DFT results

[HSE06 band edges on the r2SCAN+rVV10 line-up] Pt(001)/P4mm-PbTiO₃(001)/Pt(001) junction in short circuit, 17 cation planes thick, ending in TiO2, fcc Pt strained to fit the film, abrupt single-domain model (remark: this method missed its lab check): Φ_n (P pointing away from the interface) = 1.29 eV, electron Schottky barrier height with polarization pointing toward the interface = 0.80 eV, p-type Schottky barrier with polarisation pointing away from the interface = 1.63 eV, hole SBH at the interface on the head side of the polarization vector = 2.12 eV
[PBEsol on r2SCAN+rVV10 geometries] a shorted capacitor of wurtzite Al0.67Sc0.33N (0001) between Al(111) electrodes, 6 cation planes thick, ordered alloy with zigzag chains of the rarer cation, fcc Al strained to fit the film, abrupt single-domain model (remark: the same calculation in HSE06 missed its lab check; the film is so thin that its interfaces distort its middle; an electrode reconstructed): Φ_n (P pointing away from the interface) = 0.69 eV, electron Schottky barrier height with polarization pointing toward the interface = 0.86 eV, p-type Schottky barrier with polarisation pointing away from the interface = 2.09 eV, hole SBH at the interface on the head side of the polarization vector = 1.92 eV
[TASK on r2SCAN+rVV10 geometries] short-circuited metal-ferroelectric-metal capacitor of P4mm KNbO₃(001) with RuO₂-terminated SrRuO₃(001) as the metal, KO-terminated film of 17 cation planes, cubic perovskite SrRuO₃ electrodes coherently strained to the film, sharp interfaces, monodomain (remark: the same calculation in HSE06 missed its lab check; sensitive to spin): Φ_n (P pointing away from the interface) = 1.49 eV, electron Schottky barrier height with polarization pointing toward the interface = 0.51 eV, p-type Schottky barrier with polarisation pointing away from the interface = 0.95 eV, hole SBH at the interface on the head side of the polarization vector = 1.93 eV
[RPBE on r2SCAN+rVV10 geometries] short-circuited TiN(111)/wz-AlN(0001)/TiN(111) heterostructure with each electrode terminated by its Ti plane, 16 cation layers thick, rock-salt TiN strained to match the film, abrupt interfaces, single domain (remark: the same calculation in HSE06 missed its lab check; sensitive to spin): Φ_n (P pointing away from the interface) = 1.85 eV, electron Schottky barrier height with polarization pointing toward the interface = 2.18 eV, p-type Schottky barrier with polarisation pointing away from the interface = 2.50 eV, hole SBH at the interface on the head side of the polarization vector = 2.17 eV
[RPBE on r2SCAN+rVV10 geometries] Pt(111)/w-Al₀.₆₇Sc₀.₃₃N(0001)/Pt(111) capacitor in short circuit, 8 cation planes thick, ordered alloy with zigzag chains of the rarer cation, fcc Pt strained to fit the film, abrupt single-domain model, with 1/3 H added for each outermost cation at its top interface, polarized toward the top interface (remark: the same calculation in HSE06 missed its lab check): Φ_n (P pointing away from the interface) = 1.67 eV, electron Schottky barrier height with polarization pointing toward the interface = 1.91 eV, p-type Schottky barrier with polarisation pointing away from the interface = 1.33 eV, hole SBH at the interface on the head side of the polarization vector = 1.09 eV
[RPBE on r2SCAN+rVV10 geometries] a shorted capacitor of tetragonal (P4mm) BaTiO3 (001) between TiN(001) electrodes, 16 cation planes thick, ending in TiO2 below and BaO above, rock-salt TiN strained to fit the film, abrupt single-domain model, polarized away from the top interface (remark: the same calculation in HSE06 missed its lab check; the electrode is strained by up to 6.1%; carriers spilled into the film in r2SCAN+rVV10, so barriers and fields reflect a pinned band edge, not the interface; rough, as the potential in the film isn't linear): Φ_n (P pointing away from the interface) = -0.50 eV, electron Schottky barrier height with polarization pointing toward the interface = -0.08 eV, p-type Schottky barrier with polarisation pointing away from the interface = 2.41 eV, hole SBH at the interface on the head side of the polarization vector = 1.99 eV
[LDA on r2SCAN+rVV10 geometries] short-circuited HfN(111)/wz-AlN(0001)/HfN(111) heterostructure with each electrode terminated by its Hf plane, 8 cation layers thick, rock-salt HfN strained to match the film, abrupt interfaces, single domain (remark: the same calculation in HSE06 missed its lab check): Φ_n (P pointing away from the interface) = 0.45 eV, electron Schottky barrier height with polarization pointing toward the interface = 1.99 eV, p-type Schottky barrier with polarisation pointing away from the interface = 3.91 eV, hole SBH at the interface on the head side of the polarization vector = 2.37 eV
[r2SCAN+rVV10] shorted capacitor of polar (Pca21) Hf0.5Zr0.5O2 (001) on Ti-ended TiN(111) and under W(110), 8 cation planes thick, ordered alloy, rock-salt TiN and bcc W strained to fit the film, abrupt single-domain model, polarization counted from cubic fluorite, polarized away from the top interface (remark: the same calculation in HSE06 missed its lab check; the film became distorted at an interface): Φ_n (P pointing away from the interface) = 1.34 eV, electron Schottky barrier height with polarization pointing toward the interface = 0.49 eV, p-type Schottky barrier with polarisation pointing away from the interface = 3.23 eV, hole SBH at the interface on the head side of the polarization vector = 4.08 eV
[TASK on r2SCAN+rVV10 geometries] Pca2_1 Hf₀.₅Zr₀.₅O₂(001) ferroelectric capacitor with NbN(110) top and bottom electrodes in short circuit, 8 cation layers, ordered alloy, rock-salt NbN strained to match the film, abrupt interfaces, single domain, polarization referenced to cubic fluorite (remark: the same calculation in HSE06 missed its lab check): Φ_n (P pointing away from the interface) = 2.05 eV, electron Schottky barrier height with polarization pointing toward the interface = 0.58 eV, p-type Schottky barrier with polarisation pointing away from the interface = 3.27 eV, hole SBH at the interface on the head side of the polarization vector = 4.74 eV
[TASK on r2SCAN+rVV10 geometries] PbTiO₃(001) thin-film capacitor (polar tetragonal P4mm phase) with TiN(001) electrodes at zero bias (short circuit), 16 cation planes thick, ending in TiO2 below and PbO above, rock-salt TiN strained to fit the film, abrupt single-domain model, polarized toward the top interface (remark: the same calculation in HSE06 missed its lab check; the electrode is strained by up to 8.1%; sensitive to the k-mesh; carriers spilled into the film in r2SCAN+rVV10, so barriers and fields reflect a pinned band edge, not the interface): Φ_n (P pointing away from the interface) = -0.04 eV, electron Schottky barrier height with polarization pointing toward the interface = -0.19 eV, p-type Schottky barrier with polarisation pointing away from the interface = 2.57 eV, hole SBH at the interface on the head side of the polarization vector = 2.73 eV
[LDA on r2SCAN+rVV10 geometries] a shorted capacitor of polar (Pca21) Hf0.5Zr0.5O2 (111) between Ru(0001) electrodes, 6 cation planes thick, ordered alloy, hcp Ru strained to fit the film, abrupt single-domain model, polarization counted from cubic fluorite, with 1/2 O added for each outermost cation at its top interface, polarized toward the top interface (remark: the same calculation in HSE06 missed its lab check): Φ_n (P pointing away from the interface) = 1.57 eV, electron Schottky barrier height with polarization pointing toward the interface = 2.06 eV, p-type Schottky barrier with polarisation pointing away from the interface = 2.41 eV, hole SBH at the interface on the head side of the polarization vector = 1.93 eV
[PBEsol with a finer k-mesh on r2SCAN+rVV10 geometries] metal-ferroelectric-metal stack of (111)-oriented Pca2_1 Hf₀.₅Zr₀.₅O₂ and V(111) electrodes at zero bias, sharp-interface monodomain model, 6 cation planes, ordered alloy supercell, V (bcc, Im-3m) strained to the film's in-plane cell, cubic fluorite reference for P (remark: the same calculation in HSE06 missed its lab check; an electrode reconstructed): Φ_n (P pointing away from the interface) = 0.81 eV, electron Schottky barrier height with polarization pointing toward the interface = 0.97 eV, p-type Schottky barrier with polarisation pointing away from the interface = 3.20 eV, hole SBH at the interface on the head side of the polarization vector = 3.04 eV
[HSE06 band edges on the r2SCAN+rVV10 line-up] polar o-phase (Pca21) HfO₂ (111) layer between two grounded Si-terminated NiSi₂ (111) contacts, t_FE = 6 cation layers, NiSi₂ (fluorite type) strained to match the FE, single domain, abrupt electrode/FE interfaces, P = 0 for cubic fluorite (remark: this method missed its lab check; the electrode is strained by up to 6.5%): Φ_n (P pointing away from the interface) = 1.69 eV, electron Schottky barrier height with polarization pointing toward the interface = 2.17 eV, p-type Schottky barrier with polarisation pointing away from the interface = 4.47 eV, hole SBH at the interface on the head side of the polarization vector = 3.99 eV
[LDA on r2SCAN+rVV10 geometries] short-circuited ZrN(111)/wz-Al₀.₇₅Sc₀.₂₅N(0001)/ZrN(111) heterostructure with each electrode terminated by its N plane, 8 cation layers thick, ordered alloy with zigzag minority-cation chains, rock-salt ZrN strained to match the film, single domain (remark: the same calculation in HSE06 missed its lab check; an electrode reconstructed; an interface reacted): Φ_n (P pointing away from the interface) = 2.61 eV, electron Schottky barrier height with polarization pointing toward the interface = 2.11 eV, p-type Schottky barrier with polarisation pointing away from the interface = 0.71 eV, hole SBH at the interface on the head side of the polarization vector = 1.22 eV
[HSE06 band edges on the r2SCAN+rVV10 line-up] a shorted capacitor of polar (Pca21) Hf0.5Zr0.5O2 (001) between TaN(001) electrodes, 8 cation planes thick, ordered alloy, rock-salt TaN strained to fit the film, abrupt single-domain model, polarization counted from cubic fluorite (remark: this method missed its lab check; the electrode is strained by up to 6.9%): Φ_n (P pointing away from the interface) = 1.80 eV, electron Schottky barrier height with polarization pointing toward the interface = 1.45 eV, p-type Schottky barrier with polarisation pointing away from the interface = 3.96 eV, hole SBH at the interface on the head side of the polarization vector = 4.32 eV
[LDA on r2SCAN+rVV10 geometries] HfO₂ (tetragonal, P42/nmc, (100) orientation) between the Si-terminated (001) faces of two CoSi₂ electrodes shorted together, 8 cation planes thick, clamped to the polar phase's lattice, pseudocubic indices, fourfold axis in the plane along the polar phase's long axis, fluorite-type CoSi2 strained to fit the film, abrupt single-domain model (remark: the same calculation in HSE06 missed its lab check; the electrode is strained by up to 5.6%; the film's middle turned polar): Φ_Bn averaged over both interfaces = 1.57 eV, (Φ_p,top + Φ_p,bottom)/2 = 2.68 eV